| Compound | Symmetry | Theory | Result |
|---|---|---|---|
| CuGaO₃ | #148 | r2SCAN+rVV10 | largest local moment 1.02 μB; Js 0.00 T; energy gain of the FM state over the most stable alternative spin configuration -9 meV per magnetic atom |
| Na₃BeAlSi₂O₈ | #18 | DFT-r2SCAN | net magnetization 0.00 μB/atom |
| Tl₃Mg₂F₇ | #139 | DFT-r2SCAN | net magnetization 0.00 μB/atom |
| NaPS₃ | #11 | DFT-r2SCAN | net magnetization 0.00 μB/atom |